Computed values

Task: estimate the DFT-r2SCAN result for RuAl₆Ge₂ (P-62m).
Answer: width of the hyperbolic range of photon energy 0.00 eV, chroma C* 5, lightness L* 81, redness a* 2, yellowness b* -5 and least plasma energy over polarisations 4.22 eV

Task: estimate the DFT-r2SCAN result for rock-salt YTe (Fm-3m).
Answer: width of the hyperbolic range of photon energy 0.00 eV, chroma C* 44, lightness L* 60, redness a* 17, yellowness b* 41 and least plasma energy over polarisations 5.82 eV

Q: What does DFT-r2SCAN give for Ta₂CS₂ (tantalum carbosulfide) (P-3m1)?
A: The width of the hyperbolic range of photon energy is 0.81 eV, the chroma C* is 16, the lightness L* is 75, the redness a* is 9, the yellowness b* is 13 and the least plasma energy over polarisations is 0.92 eV.

Q: What does DFT-r2SCAN give for Mg4Pd3Cu (Im-3m)?
A: The width of the hyperbolic range of photon energy is 0.00 eV, the chroma C* is 12, the lightness L* is 84, the redness a* is 9, the yellowness b* is 8 and the least plasma energy over polarisations is 6.61 eV.

Q: What does r2SCAN+rVV10 give for LiMgPtAuSb₂ (Pmm2)?
A: The width of the hyperbolic range of photon energy is 0.00 eV, the chroma C* is 34, the lightness L* is 66, the redness a* is 25, the yellowness b* is 23 and the least plasma energy over polarisations is 4.86 eV.

Q: What does DFT-r2SCAN give for Cu2HgSnSe2S2 (C2)?
A: The width of the hyperbolic range of photon energy is 0.00 eV, the chroma C* is 3, the lightness L* is 59, the redness a* is -1, the yellowness b* is 3 and the share of sunlight that a flat surface absorbs is 69 %.

Q: What does DFT-r2SCAN give for LuY6SbSe7 (F-43m)?
A: The width of the hyperbolic range of photon energy is 0.00 eV, the chroma C* is 21, the lightness L* is 39, the redness a* is 10, the yellowness b* is -19 and the least plasma energy over polarisations is 3.68 eV.

Task: estimate the DFT-r2SCAN result for MnPd₄ (I4/m).
Answer: width of the hyperbolic range of photon energy 0.00 eV, chroma C* 2, lightness L* 83, redness a* 1, yellowness b* 1 and least plasma energy over polarisations 3.14 eV

Q: What does DFT-r2SCAN give for YSe₂ (yttrium diselenide) (P4/nmm)?
A: The width of the hyperbolic range of photon energy is 1.73 eV, the chroma C* is 28, the lightness L* is 63, the redness a* is 17, the yellowness b* is 23 and the least plasma energy over polarisations is 0.23 eV.

Q: What does r2SCAN+rVV10 give for Cu₃Se₄ (Amm2)?
A: The width of the hyperbolic range of photon energy is 0.37 eV, the chroma C* is 5, the lightness L* is 65, the redness a* is 5, the yellowness b* is 2 and the least plasma energy over polarisations is 1.35 eV.

Task: estimate the DFT-r2SCAN result for AlReO₄ (Cmmm).
Answer: width of the hyperbolic range of photon energy 0.51 eV, chroma C* 14, lightness L* 48, redness a* 6, yellowness b* -13 and least plasma energy over polarisations 0.92 eV

Q: What does DFT-r2SCAN give for TiNb₂S₉ (P2₁/m)?
A: The width of the hyperbolic range of photon energy is 1.12 eV, the chroma C* is 6, the lightness L* is 65, the redness a* is 3, the yellowness b* is 5 and the least plasma energy over polarisations is 0.92 eV.